Al2TeSe (P63mc, no. 186) by vdW-DF-C09 -> energy of formation -0.5 eV per atom
AuMgNa4 (I422, no. 97), under biaxial strain of +1.5% in the (110) plane by GGA-PBE -> density of states within about 0.2 eV of the Fermi level 0.398 states/eV per atom, energy relative to the unstrained cell 1.462 meV/atom, mean in-plane stress, positive in tension 0.559 GPa
TiAl2SrO6 (I-42m, no. 121) by r²SCAN -> energy of formation -3.1 eV per atom
Pb2SSe (P3m1, no. 156) by LDA -> elastic constant C44 13.64 GPa